DFT results

Compound, Symmetry, Method, Remark, Result
Ag2(BF4)F2, Pmc21, r2SCAN, -, elongation of the crystal's equilibrium form 1.18; flatness of the Wulff construction 1.07; percentage area of the main crystallographic form in the equilibrium habit 32 %; Wulff-shape surface energy Σγ_hkl A_hkl/ΣA_hkl 0.26 J/m²; formation energy E_f of 5 nm NPs -2.054 eV atom⁻¹; sphericity Ψ of the equilibrium particle shape 0.94
KHf12B16Bi7, "R3m, rhombohedral", r2SCAN+rVV10, -, elongation of the crystal's equilibrium form 1; flatness of the Wulff construction 6.44; percentage area of the main crystallographic form in the equilibrium habit 75 %; Wulff-shape surface energy Σγ_hkl A_hkl/ΣA_hkl 0.60 J/m²; formation energy E_f of 5 nm NPs -0.643 eV atom⁻¹; sphericity Ψ of the equilibrium particle shape 0.56
monoclinic MoGd2O6, -, r2SCAN, -, elongation of the crystal's equilibrium form 1.16; flatness of the Wulff construction 1.05; percentage area of the main crystallographic form in the equilibrium habit 27 %; Wulff-shape surface energy Σγ_hkl A_hkl/ΣA_hkl 0.94 J/m²; formation energy E_f of 5 nm NPs -3.046 eV atom⁻¹; sphericity Ψ of the equilibrium particle shape 0.92
Pd3Te2, "Cmcm, orthorhombic", r2SCAN+rVV10, -, elongation of the crystal's equilibrium form 1.09; flatness of the Wulff construction 1.19; percentage area of the main crystallographic form in the equilibrium habit 19 %; Wulff-shape surface energy Σγ_hkl A_hkl/ΣA_hkl 0.85 J/m²; formation energy E_f of 5 nm NPs -0.215 eV atom⁻¹; sphericity Ψ of the equilibrium particle shape 0.96
Cd3PdSr4, "P4/mmm, tetragonal", r2SCAN+rVV10, -, elongation of the crystal's equilibrium form 1.07; flatness of the Wulff construction 1; Wulff-shape surface energy Σγ_hkl A_hkl/ΣA_hkl 0.70 J/m²; formation energy E_f of 5 nm NPs -0.197 eV atom⁻¹; sphericity Ψ of the equilibrium particle shape 0.95
CsPaO3, C2/m, r2SCAN, -, elongation of the crystal's equilibrium form 1.13; flatness of the Wulff construction 1.58; percentage area of the main crystallographic form in the equilibrium habit 47 %; Wulff-shape surface energy Σγ_hkl A_hkl/ΣA_hkl 0.43 J/m²; formation energy E_f of 5 nm NPs -3.165 eV atom⁻¹; sphericity Ψ of the equilibrium particle shape 0.82
NbPSe, "Immm, orthorhombic", r2SCAN+rVV10, -, elongation of the crystal's equilibrium form 1.15; flatness of the Wulff construction 1.71; percentage area of the main crystallographic form in the equilibrium habit 61 %; Wulff-shape surface energy Σγ_hkl A_hkl/ΣA_hkl 0.81 J/m²; formation energy E_f of 5 nm NPs -0.731 eV atom⁻¹; sphericity Ψ of the equilibrium particle shape 0.83
Ba7Hf4O17, "P2_1/c, monoclinic", r2SCAN+rVV10, -, elongation of the crystal's equilibrium form 1.08; flatness of the Wulff construction 1.93; percentage area of the main crystallographic form in the equilibrium habit 52 %; Wulff-shape surface energy Σγ_hkl A_hkl/ΣA_hkl 0.91 J/m²; formation energy E_f of 5 nm NPs -3.167 eV atom⁻¹; sphericity Ψ of the equilibrium particle shape 0.79
TiAlN2, "R-3m, rhombohedral", r2SCAN, -, elongation of the crystal's equilibrium form 1.02; flatness of the Wulff construction 1; percentage area of the main crystallographic form in the equilibrium habit 98 %; Wulff-shape surface energy Σγ_hkl A_hkl/ΣA_hkl 1.52 J/m²; formation energy E_f of 5 nm NPs -1.445 eV atom⁻¹; sphericity Ψ of the equilibrium particle shape 0.81
CsB4O6, "Pbam, orthorhombic", r2SCAN, with most of the surface rearranged, elongation of the crystal's equilibrium form 2.12; flatness of the Wulff construction 1.05; percentage area of the main crystallographic form in the equilibrium habit 38 %; Wulff-shape surface energy Σγ_hkl A_hkl/ΣA_hkl 0.44 J/m²; formation energy E_f of 5 nm NPs -2.350 eV atom⁻¹; sphericity Ψ of the equilibrium particle shape 0.85
Cs2Sb3As3Te, "P-1, triclinic", r2SCAN+rVV10, -, elongation of the crystal's equilibrium form 1.14; flatness of the Wulff construction 1.07; percentage area of the main crystallographic form in the equilibrium habit 16 %; Wulff-shape surface energy Σγ_hkl A_hkl/ΣA_hkl 0.20 J/m²; formation energy E_f of 5 nm NPs -0.280 eV atom⁻¹; sphericity Ψ of the equilibrium particle shape 0.94
Y8O12F2, "P-1, triclinic", r2SCAN, -, elongation of the crystal's equilibrium form 1.07; flatness of the Wulff construction 1.04; percentage area of the main crystallographic form in the equilibrium habit 28 %; Wulff-shape surface energy Σγ_hkl A_hkl/ΣA_hkl 0.92 J/m²; formation energy E_f of 5 nm NPs -3.612 eV atom⁻¹; sphericity Ψ of the equilibrium particle shape 0.85
Nb2Ti2Mg5C3O6, "P-3m1, trigonal", r2SCAN, -, elongation of the crystal's equilibrium form 1; flatness of the Wulff construction 1.12; percentage area of the main crystallographic form in the equilibrium habit 92 %; Wulff-shape surface energy Σγ_hkl A_hkl/ΣA_hkl 1.30 J/m²; formation energy E_f of 5 nm NPs -2.092 eV atom⁻¹; sphericity Ψ of the equilibrium particle shape 0.83
KS9, "C2, monoclinic", r2SCAN+rVV10, with most of the surface rearranged, elongation of the crystal's equilibrium form 1.01
Pd5Co, "Cmmm, orthorhombic", r2SCAN, -, elongation of the crystal's equilibrium form 1; flatness of the Wulff construction 1.05; Wulff-shape surface energy Σγ_hkl A_hkl/ΣA_hkl 1.62 J/m²; formation energy E_f of 5 nm NPs 0.171 eV atom⁻¹; sphericity Ψ of the equilibrium particle shape 0.93
Sn5In6Ni6Co3Rb2, "R-3m, rhombohedral", r2SCAN+rVV10, -, elongation of the crystal's equilibrium form 1; flatness of the Wulff construction 5.5; percentage area of the main crystallographic form in the equilibrium habit 75 %; Wulff-shape surface energy Σγ_hkl A_hkl/ΣA_hkl 0.39 J/m²; formation energy E_f of 5 nm NPs -0.067 eV atom⁻¹; sphericity Ψ of the equilibrium particle shape 0.59
ordered HgTe0.75Se0.25, "Pmn2_1, orthorhombic", r2SCAN+rVV10, -, elongation of the crystal's equilibrium form 1.54; flatness of the Wulff construction 1.04; percentage area of the main crystallographic form in the equilibrium habit 21 %; Wulff-shape surface energy Σγ_hkl A_hkl/ΣA_hkl 0.26 J/m²; formation energy E_f of 5 nm NPs -0.098 eV atom⁻¹; sphericity Ψ of the equilibrium particle shape 0.92
NaCa3Dy2Ru6Si6, P4mm, r2SCAN, -, elongation of the crystal's equilibrium form 1; flatness of the Wulff construction 4.51; percentage area of the main crystallographic form in the equilibrium habit 70 %; Wulff-shape surface energy Σγ_hkl A_hkl/ΣA_hkl 0.74 J/m²; formation energy E_f of 5 nm NPs -0.588 eV atom⁻¹; sphericity Ψ of the equilibrium particle shape 0.65
BiSnSbTe, "R3m, rhombohedral", r2SCAN+rVV10, -, elongation of the crystal's equilibrium form 1
Hf12Cs3N16, "P-6, hexagonal", r2SCAN+rVV10, with most of the surface rearranged, elongation of the crystal's equilibrium form 1; flatness of the Wulff construction 4.23; percentage area of the main crystallographic form in the equilibrium habit 70 %; Wulff-shape surface energy Σγ_hkl A_hkl/ΣA_hkl 0.80 J/m²; formation energy E_f of 5 nm NPs -1.560 eV atom⁻¹; sphericity Ψ of the equilibrium particle shape 0.64
CaN7, "R-3m, rhombohedral", r2SCAN, with most of the surface rearranged, elongation of the crystal's equilibrium form 1; flatness of the Wulff construction 1; Wulff-shape surface energy Σγ_hkl A_hkl/ΣA_hkl 0.17 J/m²; formation energy E_f of 5 nm NPs -0.142 eV atom⁻¹; sphericity Ψ of the equilibrium particle shape 0.92
MgPtO4H2, "C2/m, monoclinic", r2SCAN, -, elongation of the crystal's equilibrium form 1.04; flatness of the Wulff construction 2.87; percentage area of the main crystallographic form in the equilibrium habit 56 %; Wulff-shape surface energy Σγ_hkl A_hkl/ΣA_hkl 0.85 J/m²; formation energy E_f of 5 nm NPs -1.367 eV atom⁻¹; sphericity Ψ of the equilibrium particle shape 0.74
Cs2SiTe3, C2/m, r2SCAN+rVV10, -, elongation of the crystal's equilibrium form 1.41; flatness of the Wulff construction 1.14; Wulff-shape surface energy Σγ_hkl A_hkl/ΣA_hkl 0.16 J/m²; formation energy E_f of 5 nm NPs -0.743 eV atom⁻¹
Zr3S4, "Cmmm, orthorhombic", r2SCAN+rVV10, -, elongation of the crystal's equilibrium form 1.01; flatness of the Wulff construction 1.02; percentage area of the main crystallographic form in the equilibrium habit 48 %; Wulff-shape surface energy Σγ_hkl A_hkl/ΣA_hkl 0.85 J/m²; formation energy E_f of 5 nm NPs -1.699 eV atom⁻¹; sphericity Ψ of the equilibrium particle shape 0.89
Zr5Te4, "I4/m, tetragonal", r2SCAN, -, elongation of the crystal's equilibrium form 2.1; flatness of the Wulff construction 1; percentage area of the main crystallographic form in the equilibrium habit 73 %; Wulff-shape surface energy Σγ_hkl A_hkl/ΣA_hkl 0.63 J/m²; formation energy E_f of 5 nm NPs -0.814 eV atom⁻¹; sphericity Ψ of the equilibrium particle shape 0.82
Na6Ba2SrTe6, P-3m1, r2SCAN+rVV10, -, elongation of the crystal's equilibrium form 1; flatness of the Wulff construction 1.31; percentage area of the main crystallographic form in the equilibrium habit 75 %; Wulff-shape surface energy Σγ_hkl A_hkl/ΣA_hkl 0.32 J/m²; formation energy E_f of 5 nm NPs -1.388 eV atom⁻¹; sphericity Ψ of the equilibrium particle shape 0.84
Li4CaW3O12, P2/c, r2SCAN, with most of the surface rearranged, elongation of the crystal's equilibrium form 1.5; flatness of the Wulff construction 1.21; percentage area of the main crystallographic form in the equilibrium habit 43 %; Wulff-shape surface energy Σγ_hkl A_hkl/ΣA_hkl 0.43 J/m²; formation energy E_f of 5 nm NPs -2.488 eV atom⁻¹; sphericity Ψ of the equilibrium particle shape 0.82
Mo2TaB2, "P4/mbm, tetragonal", r2SCAN+rVV10, -, elongation of the crystal's equilibrium form 1; flatness of the Wulff construction 1.06; percentage area of the main crystallographic form in the equilibrium habit 38 %; Wulff-shape surface energy Σγ_hkl A_hkl/ΣA_hkl 3.18 J/m²; formation energy E_f of 5 nm NPs -0.221 eV atom⁻¹; sphericity Ψ of the equilibrium particle shape 0.95
Mn5GeB2, "I4/mcm, tetragonal", r2SCAN, -, elongation of the crystal's equilibrium form 1; flatness of the Wulff construction 1.16; percentage area of the main crystallographic form in the equilibrium habit 37 %; Wulff-shape surface energy Σγ_hkl A_hkl/ΣA_hkl 1.89 J/m²; formation energy E_f of 5 nm NPs -0.098 eV atom⁻¹; sphericity Ψ of the equilibrium particle shape 0.96
Ta5Ba3O15, "P4/mbm, tetragonal", r2SCAN, with most of the surface rearranged, elongation of the crystal's equilibrium form 1; flatness of the Wulff construction 1.2; Wulff-shape surface energy Σγ_hkl A_hkl/ΣA_hkl 1.14 J/m²; formation energy E_f of 5 nm NPs -3.135 eV atom⁻¹; sphericity Ψ of the equilibrium particle shape 0.91
Nb8Sr3CsO16, "P-1, triclinic", r2SCAN, -, elongation of the crystal's equilibrium form 1.06; flatness of the Wulff construction 3.67; percentage area of the main crystallographic form in the equilibrium habit 67 %; Wulff-shape surface energy Σγ_hkl A_hkl/ΣA_hkl 0.74 J/m²; formation energy E_f of 5 nm NPs -2.697 eV atom⁻¹; sphericity Ψ of the equilibrium particle shape 0.67
Pt2Co, "I4/mmm, tetragonal", r2SCAN, -, elongation of the crystal's equilibrium form 1; flatness of the Wulff construction 1.24; Wulff-shape surface energy Σγ_hkl A_hkl/ΣA_hkl 1.86 J/m²; formation energy E_f of 5 nm NPs 0.057 eV atom⁻¹; sphericity Ψ of the equilibrium particle shape 0.93